Calculated properties

Within DD-RSH-CAM, interstitial ruthenium (Ru_i) in zinc-blende CdTe (remark: a lower state may be missing; spin-orbit coupling matters here, and is left out; less sure for a partly filled d or f shell; this method missed its lab check) is found to have a (+2/+1) CTL above the VBM of 0.43 eV, a (+2/+1) CTL below the CBM of 1.54 eV, a (+1/0) CTL above the VBM of 1.71 eV and a (+1/0) CTL below the CBM of 0.25 eV.
The silicon-hydrogen pair (Si_Ga–H_i) in cubic GaAs (in its lowest form at each charge) was studied in DFT-HSE06 (remark: the pair may not be bound), where its (+2/0) CTL above the VBM equals 0.27 eV, its pressure dependence of the (+2/0) level above EV, d(ET − EV)/dP equals -42 meV/GPa and its pressure coefficient of EC − ε(+2/0) equals 160 meV/GPa.
Within DFT-r2SCAN, the germanium-phosphorus pair (Ge_Si–P_Si) in beta-Si3N4 (in its lowest form at each charge) (remark: its two charges lie on unlike sites or axes; not checked against measurements) is found to have a (+1/-1) CTL above the VBM of 3.27 eV, a pressure dependence of the (+1/-1) level above EV, d(ET − EV)/dP of 16 meV/GPa and a pressure coefficient of EC − ε(+1/-1) of -2 meV/GPa.
Within G0W0 from r2SCAN + r2SCAN relaxation energies, interstitial gold (Au_i) in ZrHfO4 (No. 2) (an ordered alloy) (remark: a lower state may be missing; spin-orbit coupling matters here, and is left out; less sure for a partly filled d or f shell; the carriers may be the host's own; an unsure finite-size correction; the host's gap may be too narrow; not converged with the cell's size; not checked against measurements) is found to have a (+3/+1) CTL above the VBM of 1.99 eV.
Germanium at the arsenic position (Ge_As) in cubic Al4Sb3As (No. 215) (an ordered alloy) was studied in HSE06 + a hydrogenic model with r2SCAN's band mass (remark: spin-orbit coupling matters here, and is left out; not checked against measurements), where its (0/-1) CTL above the VBM equals 0.06 eV and its (0/-1) CTL below the CBM equals 1.37 eV.
The carbon-strontium pair (C_O–Sr_Hf) in monoclinic HfO2 (in its lowest form at each charge) was studied in DD-r2SCAN (remark: the pair may not be bound; its two charges lie on unlike sites or axes; not checked against measurements), where its (-2/-3) CTL above the VBM equals 4.34 eV, its pressure dependence of the (-2/-3) level above EV, d(ET − EV)/dP equals 38 meV/GPa and its pressure coefficient of EC − ε(-2/-3) equals -30 meV/GPa.
Within DFT-r2SCAN, interstitial tungsten (W_i) in α-Al2O3 (No. 167) (net spin 0 μB at charge +6 and 1 μB at charge +5, in a metastable form at charge +5) (remark: the same atoms are lower as another defect; one charge is never the lowest (negative U); an unsure charge correction; one charge would lose its carrier to a band; this method missed its lab check) is found to have a (+6/+5) CTL above the VBM of -0.46 eV and a (+6/+5) CTL below the CBM of 7.61 eV.
Within DFT-r2SCAN, iridium at the zinc position (Ir_Zn) in wurtzite ZnO (net spin 2 μB at charge +1 and 3 μB at charge 0) (remark: one charge would lose its carrier to a band; this method missed its lab check) is found to have a (+1/0) CTL above the VBM of 1.32 eV and a (+1/0) CTL below the CBM of -0.06 eV.
Iodine at the tellurium position (I_Te) in rhombohedral Bi2Te3 (on the 3a site with 6 Bi neighbours at a mean 3.27 Å) was studied in r2SCAN+rVV10 with HSE06 band edges + a hydrogenic model with r2SCAN's band mass (remark: spin-orbit coupling matters here, and is left out; this method missed its lab check), where its (+1/0) CTL above the VBM equals 0.84 eV and its (+1/0) CTL below the CBM equals 0.00 eV.
Manganese at the silicon position (Mn_Si) in 3C-SiC (No. 216) (net spin 2 μB at charge +1 and 3 μB at charge 0) was studied in DFT-HSE06, where its (+1/0) CTL above the VBM equals 1.14 eV and its (+1/0) CTL below the CBM equals 1.08 eV.
Within DD-PBE0 on r2SCAN geometries, Ir interstitial in a-GeS2 (mean over cells' lowest sites) (remark: not checked against measurements; a learned potential made the glass; the guest binds to a flaw of the glass in some cells) is found to have a (+1/0) CTL above the VBM of 1.05 eV and a (0/-1) CTL above the VBM of 1.25 eV.
Ti substituting for W in an isolated 2H-WSe2 monolayer biaxially stretched by 2% was studied in r2SCAN+rVV10 (remark: such values missed their lab check), where its (-1/-2) CTL above the VBM equals 1.54 eV, its (-1/-2) CTL below the CBM equals -0.09 eV and its ε(-1/-2) vs. vacuum equals -3.89 eV.
Within r2SCAN with HSE06 band edges, interstitial tantalum (Ta_i) in cubic AlGa3P4 (No. 215) (an ordered alloy) (remark: a lower state may be missing; spin-orbit coupling matters here, and is left out; less sure for a partly filled d or f shell; a charge may not be stable; an unsure finite-size correction) is found to have a (+4/+2) CTL above the VBM of 0.01 eV and a (+4/+2) CTL below the CBM of 2.28 eV.
Within DFT-HSE06, Hf on Ga's site in GaAl3P4 (P-43m) (an ordered alloy) (remark: spin-orbit coupling matters here, and is left out; less sure for a partly filled d or f shell; this method missed its lab check) is found to have a (+1/0) CTL above the VBM of 1.95 eV and a (+1/0) CTL below the CBM of 0.35 eV.
Within DD-PBE0 on r2SCAN geometries, Ga interstitial in a-Ga2O3 (mean over cells' lowest sites) (remark: not checked against measurements; a learned potential made the glass; charge or spin leaves the guest in some cells; an electronic state is unsure; a charge between them is left out, as it didn't stay on the guest) is found to have a (+3/+1) CTL above the VBM of 3.80 eV.
Within DFT-r2SCAN, Sn on In's site next to a vacancy of In in zinc-blende InP (F-43m) (in its lowest form at each charge) is found to have a (-1/-2) CTL above the VBM of 0.49 eV, a pressure dependence of the (-1/-2) level above EV, d(ET − EV)/dP of -26 meV/GPa and a pressure coefficient of EC − ε(-1/-2) of 111 meV/GPa.
Within DD-RSH-CAM, K on Al's site in Al8SbAs7 (F-43m) (an ordered alloy, on the 16e site with 4 As neighbours at a mean 2.48 Å) (remark: a charge may not be stable; a less sure level) is found to have a (+1/0) CTL above the VBM of 0.04 eV and a (+1/0) CTL below the CBM of 1.74 eV.
Ga on C's site in Si2CN4 (Aea2) was studied in r2SCAN with HSE06 band edges + a polaron self-interaction correction (remark: the host's gap may be too narrow; this method missed its lab check), where its (0/-1) CTL above the VBM equals 2.15 eV and its (0/-1) CTL below the CBM equals 3.62 eV.
Strontium at the indium position (Sr_In) in zinc-blende InSb (No. 216) was studied in r2SCAN+rVV10 with HSE06 band edges (remark: an unsure finite-size correction; not converged with the cell's size; spin-orbit coupling matters here, and is left out; a charge may not be stable; this method missed its lab check), where its (+1/-1) CTL above the VBM equals 0.07 eV and its (+1/-1) CTL below the CBM equals 0.29 eV.
Within DFT-r2SCAN, B on Be's site next to interstitial H in wurtzite BeO (P63mc) (in its lowest form at each charge) (remark: not checked against measurements) is found to have a (0/-2) CTL above the VBM of 6.81 eV, a pressure dependence of the (0/-2) level above EV, d(ET − EV)/dP of 36 meV/GPa and a pressure coefficient of EC − ε(0/-2) of 13 meV/GPa.
Lead at the gallium position (Pb_Ga) in beta-Ga2O3 (on the Ga site with 6 O neighbours at a mean 2.00 Å, net spin 0 μB at charge +1 and 1 μB at charge 0) was studied in DFT-HSE06 (remark: one charge is never the lowest (negative U)), where its (+1/0) CTL above the VBM equals 3.43 eV and its (+1/0) CTL below the CBM equals 0.78 eV.
interstitial Ca in amorphous SiOCN containing 11% H (mean over cells' lowest sites) was studied in r2SCAN+rVV10 on r2SCAN geometries (remark: not checked against measurements; the glass is a bond-switching model; a charge between them is left out, as it didn't stay on the guest), where its (+2/0) CTL above the VBM equals 2.16 eV.
Within r2SCAN with HSE06 band edges + a polaron self-interaction correction, boron at the silicon position (B_Si) in tetragonal ZrSiO4 (No. 141) (remark: a charge may not be stable; the host's gap may be too narrow; the carriers probably lie mostly on the host's atoms; this method missed its lab check) is found to have a (0/-1) CTL above the VBM of 1.45 eV and a (0/-1) CTL below the CBM of 5.00 eV.
Ruthenium at the barium position (Ru_Ba) in rhombohedral TiBaO3 (No. 160) was studied in DFT-HSE06 (remark: not converged with the cell's size; less sure for a partly filled d or f shell; the host's gap is unsure), where its (0/-1) CTL above the VBM equals 3.21 eV and its (0/-1) CTL below the CBM equals 0.95 eV.